First-principles data

## CaPb₂SnTe₄ (P2/m, monoclinic)
mBEEF results
remark: doubtful
directional harmonic mean hole mass ⟨1/m_h*⟩⁻¹: 0.076 m0

## Na₂TlPO₄ (I-42m, tetragonal)
r2SCAN meta-GGA results
remark: doubtful
directional harmonic mean hole mass ⟨1/m_h*⟩⁻¹: 0.876 m0

## BaMgY₂O₅ (Immm, orthorhombic)
HSE12 results
remark: doubtful
directional harmonic mean hole mass ⟨1/m_h*⟩⁻¹: 1.452 m0

## Pt₄Sn₃GeSe₄ (P1, triclinic)
r2SCAN meta-GGA results
directional harmonic mean hole mass ⟨1/m_h*⟩⁻¹: 0.318 m0
enthalpy of mixing ΔH_mix from the Pca21 end members PtSnSe and PtGeSe: 15.76 meV atom⁻¹

## In4AlP5 (I-4m2)
DFT-LDA results
directional harmonic mean hole mass ⟨1/m_h*⟩⁻¹: 0.183 m0
shear modulus (VRH average): 35.69 GPa
modulus of elasticity (Hill average): 92.08 GPa
elastic tensor component C11: 129.1 GPa
elastic tensor component C12: 33.67 GPa

## BeZn₂SeTe₂ (P3m1, trigonal)
r2SCAN meta-GGA results
directional harmonic mean hole mass ⟨1/m_h*⟩⁻¹: 0.279 m0

## PbMn₂Br₆ (C2/m, monoclinic), nanosheet, thickness of 2 layers
rVV10 results
remark: doubtful
directional harmonic mean hole mass ⟨1/m_h*⟩⁻¹: 0.832 m0

## CdI₂ (P-3m1, trigonal), nanosheet, thickness of 3 layers
rVV10 results
directional harmonic mean hole mass ⟨1/m_h*⟩⁻¹: 0.598 m0

## Zr3S2Se4 (C2/m), sheet, 3 layers
vdW-DF results
directional harmonic mean hole mass ⟨1/m_h*⟩⁻¹: 0.194 m0

## Ag₃InP₂O₈ (C2/m, monoclinic)
DFT (PBEsol) results
remark: doubtful
directional harmonic mean hole mass ⟨1/m_h*⟩⁻¹: 5.052 m0

## AgCuIn₂Se₄ (I-42m, tetragonal)
HLE16 results
directional harmonic mean hole mass ⟨1/m_h*⟩⁻¹: 0.362 m0

## GeBiSbTe₄ (C2/m, monoclinic), nanosheet, thickness of 2 layers
r2SCAN+rVV10 results
directional harmonic mean hole mass ⟨1/m_h*⟩⁻¹: 0.230 m0

## La₂FeAlO₆ (I4/m, tetragonal)
r2SCAN+rVV10 results
remark: not the ground state
directional harmonic mean hole mass ⟨1/m_h*⟩⁻¹: 1.530 m0
maximum site-projected spin moment: 4.031 μB

## MgCd2ZnTe3S (Cm)
DFT-LDA results
directional harmonic mean hole mass ⟨1/m_h*⟩⁻¹: 0.244 m0

## Ag₂AlGaSSe₃ (P1, triclinic)
WC results
directional harmonic mean hole mass ⟨1/m_h*⟩⁻¹: 0.360 m0

## SrCaNI (R-3m, rhombohedral)
DFT (PBEsol) results
remark: doubtful
directional harmonic mean hole mass ⟨1/m_h*⟩⁻¹: 2.401 m0

## SiBiTe₃ (P-31m, trigonal)
HSE06+D3(BJ) results
directional harmonic mean hole mass ⟨1/m_h*⟩⁻¹: 0.289 m0

## WMoSSe₃ (Pmc2₁, orthorhombic)
TASK results
directional harmonic mean hole mass ⟨1/m_h*⟩⁻¹: 0.860 m0

## W2S3Te (P2/m), sheet, 2 layers
r2SCAN+D3(BJ)-ATM+SOC results
remark: doubtful
directional harmonic mean hole mass ⟨1/m_h*⟩⁻¹: 1.646 m0

## Pb₃GeSe₄ (Pm, monoclinic)
HLE17 results
directional harmonic mean hole mass ⟨1/m_h*⟩⁻¹: 0.577 m0

## Na₂CdSiSe₄ (I-4, tetragonal)
r2SCAN meta-GGA results
directional harmonic mean hole mass ⟨1/m_h*⟩⁻¹: 1.069 m0

## Pb₅SSe₂Te₂ (I4mm, tetragonal)
GAM results
directional harmonic mean hole mass ⟨1/m_h*⟩⁻¹: 0.298 m0

## CsCdBrCl₂ (P4/mmm, tetragonal)
r2SCAN meta-GGA results
directional harmonic mean hole mass ⟨1/m_h*⟩⁻¹: 0.565 m0

## AlAsS₄ (I-4, tetragonal)
r2SCAN+D3(BJ)-ATM results
remark: doubtful
directional harmonic mean hole mass ⟨1/m_h*⟩⁻¹: 1.252 m0

## NaAuI₃ (C2/m, monoclinic)
mBEEF results
directional harmonic mean hole mass ⟨1/m_h*⟩⁻¹: 0.379 m0

## ordered CdS₀.₅Te₀.₅ (I-42d, tetragonal)
N12-SX results
directional harmonic mean hole mass ⟨1/m_h*⟩⁻¹: 0.326 m0

## Ga₈Te₅Se₂S (Pm, monoclinic)
rev-vdW-DF2 results
directional harmonic mean hole mass ⟨1/m_h*⟩⁻¹: 0.196 m0
enthalpy of mixing ΔH_mix from the Pm end members Ga₈Te₅Se₃ and Ga₈Te₅S₃: 1.729 meV atom⁻¹

## LuScTa₂O₈ (P2, monoclinic)
DFT-LDA results
remark: doubtful
directional harmonic mean hole mass ⟨1/m_h*⟩⁻¹: 2.286 m0

## WMoS₂Te₂ (Pm, monoclinic)
GLLB-SC results
directional harmonic mean hole mass ⟨1/m_h*⟩⁻¹: 1.250 m0

## YTaN₂O (Pmc2₁, orthorhombic)
r2SCAN meta-GGA results
directional harmonic mean hole mass ⟨1/m_h*⟩⁻¹: 0.910 m0

## NaLiTaNbTe₄ (C2/m, monoclinic)
DFT (PBEsol) results
directional harmonic mean hole mass ⟨1/m_h*⟩⁻¹: 0.938 m0
enthalpy of mixing ΔH_mix from the P-3m1 end members NaLiNb₂Te₄ and NaLiTa₂Te₄: -1.051 meV atom⁻¹

## Rb₂GeBr₂I₂ (I4/mmm, tetragonal)
r2SCAN+SOC results
directional harmonic mean hole mass ⟨1/m_h*⟩⁻¹: 0.190 m0